Computed values

Compound & Space group & Method & Debye temperature derived from elastic moduli [K] \\
\hline
Pt$_{2}$CuGa & I4/mmm, tetragonal & GGA-PBEsol & 295.8 \\
YSeF (yttrium selenide fluoride) & P4/nmm, tetragonal & GGA-PBEsol & 386.3 \\
Cd$_{5}$OS$_{4}$ & I-4m2, tetragonal & GGA-PBEsol & 212.4 \\
Ag2ZnIn & I4/mmm & GGA-PBEsol & 182.7 \\
Fe$_{2}$Pd$_{4}$Ni$_{5}$ & C2/m, monoclinic & MACE-MPA-0 (machine-learned potential) & 390.6 \\
Hf$_{2}$Se$_{3}$ & C2/c, monoclinic & GGA-PBEsol & 278.1 \\
SrLaNSe & Pca21 & PET-OMat-S (machine-learned potential) & 232.8 \\
Sr6GeN2 & C2/m & GGA-PBEsol & 229.6 \\
ScHf$_{2}$NiCu$_{2}$Al$_{3}$ & Amm2, orthorhombic & GGA-PBEsol & 375.3 \\
ordered AlTe$_{0.5}$S$_{0.5}$ & P4/mmm, tetragonal & PET-OMat-S (machine-learned potential) & 303.7 \\
BeZn2CdSeTe3 & Cm & HSE & 230.2 \\
ordered Hf$_{0.5}$Ti$_{0.5}$Si$_{2}$ & F222, orthorhombic & GGA-PBEsol & 561.2 \\
InPd2SnBi & C2/m & r²SCAN & 192.3 \\
Zr$_{2}$PtPd & Pmn2$_{1}$, orthorhombic & r²SCAN & 253.5 \\
TaNb$_{2}$Ge$_{6}$ & C222, orthorhombic & GGA-PBEsol & 465.0 \\
Ni$_{5}$Ga$_{6}$ & Immm, orthorhombic & GGA-PBEsol & 377.4 \\